Computed values

| Compound | Case | Theory | Remark | Result |
|---|---|---|---|---|
| (100) surface of Si0.5Ge0.5 in the 2×1 reconstruction with one Cl at each end of every dimer | etch step (*Ge)2GeCl2 → the surface without it + GeCl2(g) (GeCl2 leaving; once the site has reacted with 1 HCl), at the Ge that starts bonded to Cl at 2.17, Cl at 2.18, Ge at 2.45 and Ge at 2.46 Å, whose 2.45 Å bond breaks, whose 2.46 Å bond breaks, 1.22 nm² cell | r2SCAN+rVV10 | includes the strain of a crowded layer; one random arrangement of the alloy | zero-point correction to the activation barrier -0.06 eV; zero-point correction to the reaction energy (to the separated products) -0.07 eV |
| otherwise clean (10-10)-oriented GaN surface | reaction Al(CH3)2* + H* → AlCH3* + CH4(g) (elimination from an adsorbed fragment; the group's CH3 leaves with the other site's H) at two bonded surface atoms (Ga-H and N-Al(CH3)2), 1.32 nm² simulation cell | r2SCAN+rVV10 | the surface rearranged as it relaxed | zero-point correction to the activation barrier (from the start of the path) -0.05 eV |
| hydroxylated α-cristobalite SiO2(101) (4.9 OH/nm², single silanols) | etch step (*O)SiF3 + ClF3(g) → *OClF2 + SiF4(g) (ClF3 breaking the last Si-O back bond; once the site has reacted with 2 HF), lateral cell size: 1.63 nm² | r2SCAN+rVV10 | the saddle covers only a later part of the step | zero-point correction to the activation barrier (from the adsorbed state) 0.00 eV; zero-point correction to the transition-state energy (relative to the separated reactants) 0.03 eV |
| bare Si(001)-2×1 | reaction SiH3Cl(g) → SiH2Cl* + H* (dissociative adsorption) at facing atoms of two dimer rows (bare Si and bare Si), computational cell spanning 2.36 nm^2 | r2SCAN+rVV10 | - | zero-point correction to the activation barrier (from the adsorbed state) 0.00 eV; zero-point correction to the adsorption energy before reaction 0.00 eV |